r2SCAN predicts that hexagonal Bi1 Mg14 Mn1 [P-6m2, hexagonal] has a net spin moment of 0.00 μB per atom.
r2SCAN predicts that Ni12Ga3As [P4/mmm] has a net spin moment of 0.00 μB per atom.
r2SCAN gives monoclinic Co1 Sc5 [C2/m, monoclinic] a net spin moment of 0.15 μB per atom.
r2SCAN+U predicts that trigonal Mo1 O6 Ta1 Ti1 [P-31c, trigonal] has a net spin moment of 0.00 μB per atom.
r2SCAN gives tetragonal Cs3 F2 O5 Pa2 [I4/mmm, tetragonal] a net spin moment of 0.00 μB per atom.
r2SCAN+U predicts that rhombohedral Mg2 O6 Ta1 V1 [R3, rhombohedral] has a net spin moment of 0.00 μB per atom.
r2SCAN+rVV10 predicts that rhombohedral Ce3 Mn1 Se8 Tl4 [R-3m, rhombohedral] has a net spin moment of 0.00 μB per atom.
r2SCAN+U predicts that triclinic La2 Mo1 O6 Zn1 [P-1, triclinic] has a net spin moment of 0.00 μB per atom.
r2SCAN gives rhombohedral ordered ScHf0.5Zr0.5 [R3m, rhombohedral] a net spin moment of 0.00 μB per atom.
r2SCAN predicts that orthorhombic Fe1 Ni1 Rh1 V1 [Pmmm, orthorhombic] has a net spin moment of 0.45 μB per atom.
r2SCAN+U predicts that rhombohedral Fe1 O12 P3 Sn1 Sr1 [R-3, rhombohedral] has a net spin moment of 0.00 μB per atom.
r2SCAN+U gives trigonal Ba1 Mn1 O6 Te1 [P312, trigonal] a net spin moment of 0.00 μB per atom.
r2SCAN gives V6GaAl5 [Immm] a net spin moment of 0.00 μB per atom.
r2SCAN predicts that cubic Ga1 Mn2 Ta1 [Fm-3m, cubic] has a net spin moment of 1.26 μB per atom.
r2SCAN+U gives orthorhombic Ca1 Co1 Mg14 O16 [Pmmm, orthorhombic] a net spin moment of 0.00 μB per atom.
r2SCAN+U+rVV10 predicts that monoclinic (NH4)2Fe(C2O4)Cl3·2H2O [P21/m, monoclinic] has a net spin moment of 0.00 μB per atom.
r2SCAN gives orthorhombic Co2 In1 Zr6 [Immm, orthorhombic] a net spin moment of 0.00 μB per atom.
r2SCAN+rVV10 gives rhombohedral Cl6 K3 Np1 [R-3, rhombohedral] a net spin moment of 0.40 μB per atom.
r2SCAN predicts that Sc2FePd9 [P4/mmm] has a net spin moment of 0.37 μB per atom.
r2SCAN predicts that Fe2TiAl [P4/mmm] has a net spin moment of 0.67 μB per atom. Experimentally, Fe2TiAl (phase not stated) has a saturation moment per atom of 0.0275 μB (4.2 K).
r2SCAN+U gives Mg2TiO2(BO3) [Pbam] a net spin moment of 0.00 μB per atom.
r2SCAN+U+rVV10 predicts that trigonal Br6 Mo1 Rb1 Tl1 [P-31c, trigonal] has a net spin moment of 0.22 μB per atom.
r2SCAN+U gives La2Cu2O5 [P-1] a net spin moment of 0.00 μB per atom.
r2SCAN+rVV10 gives orthorhombic Cs2 Ga1 Mn1 S4 [Fddd, orthorhombic] a net spin moment of 0.00 μB per atom.
r2SCAN predicts that tetragonal Al2 Hf1 Ti2 [P4/mbm, tetragonal] has a net spin moment of 0.00 μB per atom.
r2SCAN predicts that cubic Ag1 Co1 Cr4 Se8 [F-43m, cubic] has a net spin moment of 0.63 μB per atom.
r2SCAN predicts that tetragonal Ce1 Fe1 N1 Si1 [P4/nmm, tetragonal] has a net spin moment of 0.72 μB per atom.
r2SCAN+rVV10 predicts that triclinic C20H22MnN12O4 [P-1, triclinic] has a net spin moment of 0.08 μB per atom.
r2SCAN gives monoclinic Np2 P4 Pu1 Sc1 [P2/m, monoclinic] a net spin moment of 0.61 μB per atom.
r2SCAN predicts that tetragonal Au1 Rh1 V2 [P4/mmm, tetragonal] has a net spin moment of 0.00 μB per atom.
r2SCAN+U predicts that triclinic As1 Na1 Np1 O6 [P-1, triclinic] has a net spin moment of 0.11 μB per atom.
r2SCAN gives rhombohedral Ge1 Nb3 Ru4 [R-3m, rhombohedral] a net spin moment of 0.12 μB per atom.